compound & symmetry & case & method & remark & result \\
\hline
a-Ni$_{72}$Al$_{18}$O$_{10}$ & - & melt-quench structure, spins initialised parallel & DFT (PBEsol) & its elements have begun to separate, so it may depend on the cell's size; a learned potential made the glass & mean on-site moment magnitude 0.22 Bohr magnetons; maximum atomic magnetic moment magnitude 0.62 Bohr magnetons \\
a-Co$_{65}$Ti$_{35}$ & - & melt-quench structure, spins initialised parallel & r2SCAN on PBEsol geometries & some moments ended antiparallel, which may not be the lowest order; this functional tends to overestimate metals' moments; a learned potential made the glass & mean on-site moment magnitude 0.90 Bohr magnetons; maximum atomic magnetic moment magnitude 1.80 Bohr magnetons \\
Al$_{3}$Zr$_{4}$ & P6/mmm & randomly distributed Zr vacancies, defect concentration 11% on the Zr sublattice, 6.2 per 100 sites overall, FM starting configuration & LDA on PBEsol geometries & many defects may have changed form on relaxing; relaxed without spin & site-averaged absolute magnetic moment 0.00 Bohr magnetons; largest local magnetic moment magnitude 0.00 Bohr magnetons \\
iron disilicide & P4/mmm & anti-site disordering, S = 0.74, where S = 1 is full order and S = 0 a random alloy, magnetic moments started ferromagnetic & DFT (PBEsol) & not fully relaxed & site-averaged absolute magnetic moment 0.06 Bohr magnetons; largest local magnetic moment magnitude 1.85 Bohr magnetons \\
Mo & Im-3m & randomly placed Mn atoms on Mo sites, 12.0 per 100 lattice sites, begun with parallel moments & r2SCAN on PBEsol geometries & from only two cells; some moments ended antiparallel, which may not be the lowest order; this functional tends to overestimate metals' moments & site-averaged absolute magnetic moment 0.46 Bohr magnetons; largest local magnetic moment magnitude 3.15 Bohr magnetons \\
vanadium disilicide & P6$_{2}$22 & randomly distributed Si vacancies, defect concentration 5% on the Si sublattice, 3.2 per 100 sites overall, FM starting configuration & LDA on PBEsol geometries & - & site-averaged absolute magnetic moment 0.00 Bohr magnetons; largest local magnetic moment magnitude 0.00 Bohr magnetons \\
a-Co$_{65}$Mo$_{35}$ & - & melt-quench structure, spins initialised parallel & LDA on PBEsol geometries & a learned potential made the glass & mean on-site moment magnitude 0.15 Bohr magnetons; maximum atomic magnetic moment magnitude 1.01 Bohr magnetons \\